[DFT-LDA] CsGaCl3 [Fm-3m]: calculated band gap = 1.06 eV
[HSE06 hybrid DFT] Sr2CoSbO6 [I4/m] (remark: not the ground state; doubtful: the run may have ended in a false, metastable or unconverged electronic or spin state): calculated band gap = 2.32 eV
[r2SCAN meta-GGA] Ga4Al2AsSb5 [C2], +1% biaxial strain in the (001) plane, other dimensions held: calculated band gap = 0.64 eV
[HSE06 hybrid DFT] TlTiSe2 [C2/c]: calculated band gap = 1.42 eV
[DFT-LDA] CdHgZnTe3 [P3m1] (remark: doubtful: the gap is so narrow that the bands may be crossed or inverted): calculated band gap = 0.07 eV
[HSE06 hybrid DFT] NbPt [P4/nmm]: calculated band gap = 0.00 eV [experiment: NbPt (phase not stated): band gap = 0 eV (a metal, no gap)]
[HSE06 hybrid DFT] SnGe3C10 [R3m]: calculated band gap = 0.00 eV
[vdW-DF-cx] alpha-ferric oxide, at 10 GPa (remark: doubtful: the result may owe much to the strain of another method's geometry): calculated band gap = 0.00 eV [experiment: Fe2O3 (hematite, R-3c) at ambient pressure: band gap = 2.2 eV]
[r2SCAN meta-GGA] C4H6O2 [Fdd2], at 4 GPa: calculated band gap = 5.09 eV
[HSE12] C8H18N2Te4 [C2/m], -0.75% biaxial strain in the (100) plane: calculated band gap = 1.55 eV
[HSE06 hybrid DFT] W8Pt [I4/mmm]: calculated band gap = 0.00 eV
[HSE06 hybrid DFT] PtCuF4 [Immm], -1.5% axial strain in the [100] direction: calculated band gap = 0.00 eV
[GGA-PBEsol] Zr2CoAu3 [P4mm], at the lattice parameters of Zr2PdAu3: calculated band gap = 0.00 eV
[HSE06 hybrid DFT] FeV2TeO5 [Cm]: calculated band gap = 0.00 eV
[HSE06 hybrid DFT] Al6N4PAs [P3m1]: calculated band gap = 0.00 eV
[HSE06 hybrid DFT] NiMnO2F2 [Cmmm] (remark: not the ground state; doubtful): calculated band gap = 0.55 eV